First-principles data

We ran PBEsol on a neutral H_{i} center in RbMgBiCl6 [No. 149] (27-atom cell, from the pure elements) and found that its E_f is 1.81 eV.
We ran HSE06 on a neutral B_{i} center in Ga3BP4 [No. 38] (32-atom cell, from the pure elements) (remark: doubtful: it includes the strain energy of another functional's geometry) and found that its E_f is 1.81 eV.